a (001)-oriented BaSb<sub>2</sub> surface (space group P2<sub>1</sub>/m) (terminated by Sb over Ba) was studied in r²SCAN+rVV10, where its outward relaxation of surface Sb atoms relative to the slab center equals -0.47 Å.
a (001)-oriented Bi<sub>2</sub>Ti surface (space group Fddd) (terminated by a half-occupied layer of Bi over Bi) was studied in r²SCAN, where its outward relaxation of surface Bi atoms relative to the slab center equals -0.06 Å.
Within r²SCAN, a (103)-oriented GeSeTh surface (space group I4/mmm) (terminated by a half-occupied layer of Ge over Se) is found to have an outward relaxation of surface Ge atoms relative to the slab center of -0.47 Å.
Within r²SCAN, a (10-10)-oriented Ag<sub>2</sub>CuPt<sub>3</sub> surface (space group P-3m1) (terminated by PtAg over PtCu) is found to have an outward relaxation of surface Pt atoms relative to the slab center of -0.18 Å and an outward relaxation of surface Ag atoms relative to the slab center of -0.04 Å.
The (111) surface of Sc6Al2N (space group Fm-3m) (ending in Sc3Al over N) was studied in r²SCAN, where its outward relaxation of surface Sc atoms relative to the slab center equals 0.02 Å and its outward relaxation of surface Al atoms relative to the slab center equals -0.09 Å.
a (11-3)-oriented HfNb<sub>8</sub> surface (space group C2/m) (terminated by HfNb<sub>8</sub> over HfNb<sub>8</sub>) was studied in r²SCAN, where its outward relaxation of surface Nb atoms relative to the slab center equals -0.12 Å and its outward relaxation of surface Hf atoms relative to the slab center equals 0.02 Å.
The (11-20) surface of BaNiF6 (space group R-3m) (ending in 2 F over BaNiF2) was studied in r²SCAN+U, where its outward relaxation of surface F atoms relative to the slab center equals 0.01 Å.
a (100)-oriented CdP<sub>2</sub> surface (space group Pna2<sub>1</sub>) (terminated by Cd over P) was studied in r²SCAN, where its outward relaxation of surface Cd atoms relative to the slab center equals -0.42 Å.
Within r²SCAN, a (20-1)-oriented B<sub>2</sub>Ba<sub>2</sub>CdO<sub>6</sub> surface (space group C2/m) (terminated by O over B) is found to have an outward relaxation of surface O atoms relative to the slab center of -0.10 Å.
Within r²SCAN, a (20-1)-oriented Li<sub>2</sub>O<sub>2</sub> surface (space group C2/m) (terminated by Li over O) is found to have an outward relaxation of surface Li atoms relative to the slab center of -0.22 Å.
a (11-20)-oriented NiAs-type AlP surface (space group P6<sub>3</sub>/mmc) (terminated by AlP over AlP) was studied in r²SCAN, where its outward relaxation of surface P atoms relative to the slab center equals 0.63 Å and its outward relaxation of surface Al atoms relative to the slab center equals -0.24 Å.
Within r²SCAN, a (11-20)-oriented Ba<sub>2</sub>EuO<sub>6</sub>Ta surface (space group R-3) (terminated by a half-occupied layer of O over O) is found to have an outward relaxation of surface O atoms relative to the slab center of -0.42 Å.
Within r²SCAN, a (010)-oriented Mg<sub>2</sub>PdY surface (space group Cmcm) (terminated by Y over 2 Mg) is found to have an outward relaxation of surface Y atoms relative to the slab center of -0.11 Å.
Within r²SCAN, a (11-1)-oriented BaMoO<sub>6</sub>Se surface (space group P2<sub>1</sub>/c) (terminated by O over BaOSe and O) is found to have an outward relaxation of surface O atoms relative to the slab center of -0.18 Å.
Within r²SCAN+rVV10, the (20-1) surface of Ba3Mg2As4 (space group C2/m) (ending in half a plane of Ba over As) is found to have an outward relaxation of surface Ba atoms relative to the slab center of -0.27 Å.
a (01-12)-oriented O<sub>3</sub>ScY surface (space group R-3) (terminated by O over O and Y) was studied in r²SCAN, where its outward relaxation of surface O atoms relative to the slab center equals -0.12 Å.
a (103)-oriented CaGe<sub>2</sub>Pd<sub>2</sub> surface (space group I4/mmm) (terminated by Pd over Ge) was studied in r²SCAN, where its outward relaxation of surface Pd atoms relative to the slab center equals -0.36 Å.
The (20-1) surface of Sc2FeSi2 (space group C2/m) (ending in Sc over ScSi) was studied in r²SCAN, where its outward relaxation of surface Sc atoms relative to the slab center equals -0.16 Å.
a (11-1)-oriented F<sub>4</sub>Na<sub>2</sub>Pd surface (space group P2<sub>1</sub>/c) (terminated by F over F and F) was studied in r²SCAN, where its outward relaxation of surface F atoms relative to the slab center equals -0.23 Å.
Within r²SCAN, the (331) face of ceria (CeO<sub>2</sub>) (space group Fm-3m) (terminated by O over Ce) is found to have an outward relaxation of surface O atoms relative to the slab center of -0.06 Å.
a (112)-oriented gamma''-NbNi<sub>3</sub> surface (space group I4/mmm) (terminated by NbNi<sub>3</sub> over NbNi<sub>3</sub>) was studied in r²SCAN, where its outward relaxation of surface Nb atoms relative to the slab center equals -0.05 Å and its outward relaxation of surface Ni atoms relative to the slab center equals -0.05 Å.
a (10-1)-oriented BaCo<sub>3</sub>O<sub>6</sub> surface (space group C2/m) (terminated by 3 O over BaCo<sub>3</sub>) was studied in r²SCAN+U, where its outward relaxation of surface O atoms relative to the slab center equals -0.03 Å.
a (100)-oriented Co<sub>8</sub>Zn surface (space group I4/mmm) (terminated by a half-occupied layer of Co<sub>2</sub>Zn over 3 Co) was studied in r²SCAN, where its outward relaxation of surface Co atoms relative to the slab center equals -0.23 Å and its outward relaxation of surface Zn atoms relative to the slab center equals 0.01 Å.
a (001)-oriented anticotunnite Mg<sub>2</sub>Si surface (terminated by Mg over Si) was studied in r²SCAN, where its outward relaxation of surface Mg atoms relative to the slab center equals -0.24 Å.
a (101)-oriented AlNb<sub>5</sub>Sn<sub>2</sub> surface (space group I4/mcm) (terminated by Nb over Sn) was studied in r²SCAN, where its outward relaxation of surface Nb atoms relative to the slab center equals -0.46 Å.
Within r²SCAN+rVV10, a (101)-oriented BaBi<sub>2</sub>SSc<sub>2</sub> surface (space group P4/mmm) (terminated by a half-occupied layer of ScS over Bi) is found to have an outward relaxation of surface Sc atoms relative to the slab center of -0.32 Å and an outward relaxation of surface S atoms relative to the slab center of -0.05 Å.
Within r²SCAN, the (001) surface of NiSi2 (space group Cmce) (ending in half a plane of Si over Si) is found to have an outward relaxation of surface Si atoms relative to the slab center of -0.22 Å.
Within r²SCAN, a (001)-oriented CaMg<sub>4</sub>Si<sub>3</sub> surface (space group P4/mmm) (terminated by a half-occupied layer of Ca over Si) is found to have an outward relaxation of surface Ca atoms relative to the slab center of -0.20 Å.
Within r²SCAN, a (010)-oriented marcasite-type CrSb<sub>2</sub> surface (terminated by Sb over Cr) is found to have an outward relaxation of surface Sb atoms relative to the slab center of 0.22 Å.
Within r²SCAN, a (010)-oriented B<sub>4</sub>WY surface (space group Pbam) (terminated by B over B and Y) is found to have an outward relaxation of surface B atoms relative to the slab center of -0.16 Å.
a (100)-oriented Mo<sub>3</sub>O<sub>12</sub>Y<sub>2</sub> surface (space group Pba2) (terminated by O (out of 4 O) over O, a half-occupied layer of Y<sub>2</sub>Mo<sub>2</sub>O<sub>2</sub>, 3 O (out of 4 O) and O) was studied in r²SCAN, where its outward relaxation of surface O atoms relative to the slab center equals 0.11 Å.
Within r²SCAN+rVV10, a (10-10)-oriented wurtzite CuI surface (space group P6<sub>3</sub>mc) (terminated by CuI over CuI) is found to have an outward relaxation of surface Cu atoms relative to the slab center of -0.86 Å and an outward relaxation of surface I atoms relative to the slab center of 0.14 Å.